Calculated properties

- As4 Se5 in P21/m, pressure: 3 GPa: MACE-MPA-0+D3(BJ) (machine-learned potential) (remark: without LO-TO splitting) highest zone-center phonon 239 cm-1
- ordered HgBr0.5I0.5 in P42cm: r2SCAN+D3(BJ) (remark: without LO-TO splitting) highest zone-center phonon 142 cm-1
- Al3 Nb1 V2 in C2/m: DFT-PBEsol (remark: without LO-TO splitting) highest zone-center phonon 375 cm-1
- C49-titanium disilicide, uniaxial [001] strain of +3%: DFT (r2SCAN) (remark: without LO-TO splitting) highest zone-center phonon 451 cm-1
- Ba6 Ge1 O8 in Fm-3m: rigid-ion Morse (force field) (remark: without LO-TO splitting) highest zone-center phonon 608 cm-1
- Mg1 Sn1 Te2 in P3m1: DFT-PBEsol (remark: without LO-TO splitting) highest zone-center phonon 245 cm-1
- Ca3SiO in Imma, +2% biaxial strain in the (001) plane: PET-MAD-S 1.6 (machine-learned potential) (remark: without LO-TO splitting) highest zone-center phonon 388 cm-1
- magnesium indium selenide (MgIn2Se4) in P-42m: DFT (r2SCAN) (remark: without LO-TO splitting) highest zone-center phonon 289 cm-1